With r2SCAN+rVV10, we obtain for monoclinic Rb2NpO2Br4 (space group C2/m) (remark: has imaginary modes) a most imaginary phonon frequency of -9 cm-1, a highest phonon frequency of 960 cm-1 and a highest longitudinal phonon frequency at gamma of 960 cm-1.

Calculations on orthorhombic La2CrSbO7 (space group Imma) (at 600 K) with r2SCAN+U yield a frequency below which heat is carried in 100 nm grains (50%) of 74 cm-1 and a frequency below which heat is carried in 100 nm grains (90%) of 278 cm-1.

With r2SCAN+U, we obtain for tetragonal Ba2V2O5 (space group P4/mmm) a formation energy of -2.7 eV per atom.

Calculations on mobile electrons in monoclinic Sn2P2S6 (space group Pc) with HSE06 + spin-orbit coupling yield a Seebeck coefficient at 600 K (doping 1e+18 per cm³) of -609 μV/K, a Seebeck coefficient at 600 K (doping 1e+19 per cm³) of -411 μV/K, a Seebeck coefficient at 600 K (doping 1e+20 per cm³) of -216 μV/K and a Seebeck coefficient at 600 K (doping 1e+21 per cm³) of -61 μV/K.

Calculations on tetragonal BaScS2F (space group P4/mmm) (at 300 K) with r²SCAN yield a cubic forces at classical thermal displacements percent of harmonic of 17, a four phonon percent of heat carrying phonons scattering of 8 and a tunnelling percent of conductivity of 6.

Calculations on GaZrF5 (space group P21/c) with r²SCAN yield an electronic permittivity of 3.07, an ionic permittivity of 14.0, a refractive index of 1.75, a birefringence of 0.080, a reflectance below the gap of 0.075 and an electronic polarisability of 9.75 Å³ per formula unit.

Calculations on monoclinic TeO3 (space group C2/m) with r2SCAN+rVV10 and r2SCAN yield a strongest infrared line of 552 cm-1, a strongest infrared line's intensity of 714 km/mol, a total infrared intensity of 2258 km/mol and a highest polar longitudinal frequency of 726 cm-1.

Calculations on triclinic CuU3O10 (space group P-1) with r²SCAN yield a mean phonon frequency (Cu) of 190 cm-1, a mean phonon frequency (U) of 158 cm-1 and a mean phonon frequency (O) of 377 cm-1.

Calculations on Ba3Sc2TeO9 (space group P63mc) (at 300 K) with r²SCAN yield a frequency below which heat is carried in 100 nm grains (50%) of 75 cm-1 and a frequency below which heat is carried in 100 nm grains (90%) of 307 cm-1.

With r²SCAN, we obtain for CaTeO3 (space group P21) an isochoric specific heat at 298 K of 0.459 J/(g K).

Calculations on Sr2PdSn2O8 (space group C2/m) (at 600 K) with r²SCAN yield a lattice thermal conductivity (a) of 3.8 W/(m K), a lattice thermal conductivity (b) of 5.6 W/(m K) and a lattice thermal conductivity (c) of 5.7 W/(m K).

With r2SCAN+rVV10, we obtain for tetragonal BaLa2S4 (space group I-42d) (remark: without LO-TO splitting) a highest zone-center phonon frequency of 282 cm⁻¹.

Calculations on orthorhombic SrCaSi (space group Pnma) with r²SCAN yield a strongest infrared line of 221 cm-1, a strongest infrared line's intensity of 481 km/mol, a total infrared intensity of 2012 km/mol and a highest polar longitudinal frequency of 277 cm-1.

With r²SCAN, we obtain for CoAl6Ge2 (space group P-62m) a resistivity at 300 K of 14 μΩ cm.

With r2SCAN + spin-orbit coupling, we obtain for mobile electrons in orthorhombic CaAg2GeSe4 (space group I222) (remark: The undoped crystal's own electrons and holes change the coefficient by 10 μV/K or more up to 10¹⁸ per cm³ at 300 K, up to 10¹⁹ at 600 K and up to 10²⁰ at 900 K, and the second set's often at heavier doping and lower temperature too. Those values hang on the gap, and on giving electrons and holes the same relaxation time. r2SCAN usually makes a gap too narrow. HSE06 gives these bands a gap of 0.63 eV) a Seebeck coefficient at 900 K (doping 1e+18 per cm³) of -11 μV/K, a Seebeck coefficient at 900 K (doping 1e+19 per cm³) of -95 μV/K, a Seebeck coefficient at 900 K (doping 1e+20 per cm³) of -190 μV/K and a Seebeck coefficient at 900 K (doping 1e+21 per cm³) of -95 μV/K.

With HSE06 + spin-orbit coupling, we obtain for hole carriers in cubic Rb2NaRhF6 (space group Fm-3m) (remark: The holes are so heavy that they may hop rather than move in bands, which the calculation assumes) a Seebeck coefficient at 600 K (doping 1e+18 per cm³) of 830 μV/K, a Seebeck coefficient at 600 K (doping 1e+19 per cm³) of 632 μV/K, a Seebeck coefficient at 600 K (doping 1e+20 per cm³) of 433 μV/K and a Seebeck coefficient at 600 K (doping 1e+21 per cm³) of 231 μV/K.

Calculations on Cr3Si-type Nb3Rh with r²SCAN yield a mean on site force constant (Nb) of 178 N/m and a mean on site force constant (Rh) of 131 N/m.

Calculations on Zr5Sn3B (space group P63/mcm) with r²SCAN yield a rms displacement at 298 K (Zr, c) of 0.068 Å, a rms displacement at 298 K (Zr, perpendicular to c) of 0.068 Å, a rms displacement at 298 K (Sn, c) of 0.083 Å, a rms displacement at 298 K (Sn, perpendicular to c) of 0.067 Å, a rms displacement at 298 K (B, c) of 0.086 Å and a rms displacement at 298 K (B, perpendicular to c) of 0.076 Å.

With r²SCAN, we obtain for monoclinic Li4PbSnO6 (space group C2) a mean on site force constant (Li) of 38 N/m, a mean on site force constant (Pb) of 396 N/m, a mean on site force constant (Sn) of 442 N/m and a mean on site force constant (O) of 166 N/m.

Calculations on HfPtSi (space group Pnma) with r2SCAN + spin-orbit coupling (remark: The undoped crystal's own electrons and holes change the coefficient by 10 μV/K or more up to 10²⁰ per cm³ at 300 K, up to 10²¹ at 600 K and up to 10²¹ at 900 K, and the second set's often at heavier doping and lower temperature too. Those values, of which some even have their sign reversed, hang on the overlap, and on giving electrons and holes the same relaxation time. HSE06 gives these bands no gap) yield a undoped conductivity over relaxation time (c, 300 K) of 11 ×10¹⁸ per Ω m s, a undoped conductivity over relaxation time (c, 600 K) of 19 ×10¹⁸ per Ω m s and a undoped conductivity over relaxation time (c, 900 K) of 26 ×10¹⁸ per Ω m s.

Calculations on mobile electrons in trigonal Ba3ZrTi2O9 (space group P-3m1) with HSE06 + spin-orbit coupling yield a highest power factor over relaxation time (with a coefficient of at least 100 microvolt per K, 300 K) of 23 ×10¹⁰ W/(m K² s).

Calculations on hexagonal LiPrSn (space group P6_3mc) with r²SCAN yield a mean phonon frequency (Li) of 316 cm-1, a mean phonon frequency (Pr) of 91 cm-1 and a mean phonon frequency (Sn) of 100 cm-1.

With r²SCAN, we obtain for BaCa2In6O12 (space group P-6) (remark: signs depend on the cell's orientation) a second-harmonic coefficient (d22) of -0.71 pm/V and a second-harmonic coefficient (d11) of 0.16 pm/V.

With HSE06 + spin-orbit coupling, we obtain for ReTeS (space group F-43m) a undoped conductivity over relaxation time (300 K) of 0.00057 ×10¹⁸ per Ω m s, a undoped conductivity over relaxation time (600 K) of 0.10 ×10¹⁸ per Ω m s and a undoped conductivity over relaxation time (900 K) of 0.82 ×10¹⁸ per Ω m s.